Computed values

| crystal | symmetry | theory | result | experimental value |
|---|---|---|---|---|
| chalcopyrite AgAlSe₂ | - | r2SCAN+rVV10 | density ρ 5.01 g/cm^3; energy relative to competing phases -39 meV/atom; E_coh per atom 3.79 eV per atom | density = 5.07 g/cm³ (chalcopyrite, X-ray) |
| RaIn₂Sb₂ (radium indium antimonide) | P6̄m2, #187 | r2SCAN+rVV10 | density ρ 6.38 g/cm^3; energy relative to competing phases 31 meV/atom; E_coh per atom 3.10 eV per atom; density of states at the Fermi level 0.01 per eV per atom | - |
| TiGe₂O₆ | R3, #146 | r2SCAN+rVV10 | density ρ 5.16 g/cm^3; energy relative to competing phases 137 meV/atom; E_coh per atom 5.61 eV per atom | - |
| KBF₄ | F4̄3m, #216 | r2SCAN+rVV10 | density ρ 2.17 g/cm^3; energy relative to competing phases 131 meV/atom; E_coh per atom 4.95 eV per atom | KBF4 (Pnma): density = 2.505 g/cm³ (293 K) |